Simulation summary

L10 NiCu, (110) surface, 10.5 Å thick layer
functional: GGA-PBEsol
surface energy σ: 2.26 J/m2

Cu4Al (R-3m), (10-11) surface, 9.0 Å film
functional: EAM (force field)
surface energy σ: 1.35 J/m2